Calculated properties

Ba3Tm2OsO9 (P-3m1)
functional: HSE06
remark: 4f levels left out
computed E_gap: 0.88 eV

Rb2NaVBr6 (Fm-3m)
functional: r2SCAN+U+rVV10
electron density-of-states effective mass: 2.6 m0
effective density of states in the conduction band at 300 K: 1e+20 cm^-3
energy difference from the first conduction band to the next with the same spin: 1.30 eV
energy offset to the CBM of the other spin channel: 1.22 eV
hole effective mass m_h*: 4.1 m0
hole DOS mass m_dh: 4.7 m0

AgMgNiF6 (C2/c)
functional: HSE06
computed E_g^dir: 2.09 eV

C24H18Cl4N2O8 (P-1)
functional: r2SCAN+rVV10 shifted to the HSE06 gap
long-wavelength refractive index: 1.89
ε_∞: 3.57
index of refraction at 589 nm: 1.99
zero-frequency electronic birefringence Δn(0): 0.446
Δn at 589 nm: 0.531
threshold energy for direct absorption of 1 per micrometer: 1.60 eV

LaMg8Sb6 (R-3), 121Sb Mössbauer spectroscopy
functional: r2SCAN+rVV10
Sb Mössbauer isomer shift with respect to InSb: 1.26 mm/s
Sb quadrupole interaction eQV_zz: 3.44 mm/s
electric field gradient (EFG) V_zz at antimony nuclei: -7.84 ×10²¹ V/m²
asymmetry parameter of the electric field gradient at Sb: 0.17

Rb2CeNpS6 (Fm-3m)
functional: r2SCAN+rVV10
electron density-of-states effective mass: 5.4 m0
effective density of states in the conduction band at 300 K: 3.2e+20 cm^-3
energy difference from the first conduction band to the next with the same spin: 0.00 eV
hole effective mass m_h*: 0.59 m0
hole DOS mass m_dh: 3.0 m0
hole effective density of states (Nv) at 300 K: 1.3e+20 cm^-3

HoCoIn5 (P4/mmm)
functional: r²SCAN
real part of the dielectric function at 633 nm: 10
imaginary relative permittivity (2nk) at 633 nm: 36

Ta4SiC2P (P-6m2)
functional: r²SCAN
average net Bader charge per Ta atom: 1.58 e
average net Bader charge per Si atom: -1.00 e
average net Bader charge per C atom: -1.98 e
average net Bader charge per P atom: -1.37 e

Na4Zr2TiO4(CO3)4 (C2/c)
functional: r²SCAN
electron density-of-states effective mass: 8.9 m0
effective density of states in the conduction band at 300 K: 6.6e+20 cm^-3
energy offset of the second conduction band from the first: 0.00 eV
hole effective mass m_h*: 8.4 m0
hole DOS mass m_dh: 12 m0
hole effective density of states (Nv) at 300 K: 1.1e+21 cm^-3

NH4AgMoSe4 (P1)
functional: r2SCAN+rVV10
H 1s electron count per atom (filled states): 0.4
hydrogen 1s band centre (filled states only, valence band top at zero): -9.69 eV
Se 4p electron count per atom (filled states): 4.5
selenium 4p band centre (filled states only, valence band top at zero): -2.42 eV

Gd3Fe4AmO12 (Pm)
functional: r2SCAN+U
energy above hull (E_hull): 7 meV/atom
calculated density: 8.08 g/cm³
DFT+SOC formation energy: -2.752 eV per atom

Sc3AlO6 (R-3)
functional: r²SCAN
conduction-band effective mass parallel to the ab plane: 4.2 m0
electron effective mass m_e* along the c direction: 2.4 m0

Y6PTe3Se2 (C2/m)
functional: r2SCAN+rVV10
reflectivity for light of wavelength 450 nm: 19 %
reflectivity for light of wavelength 550 nm: 26 %
reflectivity for light of wavelength 633 nm: 40 %
reflectivity for light of wavelength 650 nm: 44 %

Zr4IrC2 (Cmcm)
functional: r²SCAN
unscreened Drude ħω_p: 2.86 eV
minimum Drude plasma frequency over polarization directions: 1.85 eV
lowest plasmon energy: 18.55 eV
solar absorptivity of the opaque material: 45 %
visible light transmittance of a 10 nm film: 32 %
width of the photon-energy range with hyperbolic dispersion: 0.00 eV

Yb2SnNbO6 (C2/m)
functional: r²SCAN
average net Bader charge per Yb atom: 1.92 e
average net Bader charge per Sn atom: 1.39 e
average net Bader charge per Nb atom: 2.83 e
average net Bader charge per O atom: -1.34 e

Ag3AsSe4 (Pmn21)
functional: r2SCAN+rVV10
computed E_gap: 0.33 eV

KTlHgF6 (P312)
functional: r²SCAN
d_NN(Tl–F): 2.18 Å
d_NN(Hg–F): 2.31 Å
d_NN(K–F): 2.67 Å

W2IrB2 (P4/mbm)
functional: r²SCAN
remark: metallic, and in good metals electrons carry most of the heat
B/G ratio: 1.69
longitudinal elastic wave velocity (v_l): 6.13 km s⁻¹
speed of sound (transverse waves): 3.52 km s⁻¹
average speed of sound: 3.91 km s⁻¹
T_Debye: 519 K
minimum phonon thermal conductivity: 1.5 W m⁻¹ K⁻¹

K3SrIn3I8 (R-3m)
functional: r2SCAN+rVV10
d_NN(Sr–I): 3.29 Å
d_NN(In–I): 3.47 Å
d_NN(K–I): 3.48 Å

MgAl2 (Fd-3m)
functional: r²SCAN
mean Bader basin volume V_Bader of Mg: 7.1 Å^3
mean Bader basin volume V_Bader of Al: 24.0 Å^3

AgAu2SnTe4 (I-42m)
functional: r2SCAN+rVV10
cell volume per atom: 31.5 Å^3/atom

ZrPt9In2 (P4/mmm)
functional: r²SCAN
E_form: -0.69 eV per atom

Ca2LaAl6 (P6/mmm)
functional: r²SCAN
ε″ (interband, 0.5 eV): 44
ε″ (interband, 0.75 eV): 23
ε″ (interband, 1 eV): 20
ε″ (interband, 1.25 eV): 19
ε″ (interband, 1.5 eV): 19
ε″ (interband, 2 eV): 24

langasite-type BNGS
functional: r²SCAN
average net Bader charge per Ba atom: 1.66 e
average net Bader charge per Ga atom: 1.98 e
average net Bader charge per Nb atom: 2.92 e
average net Bader charge per Si atom: 3.30 e
average net Bader charge per O atom: -1.46 e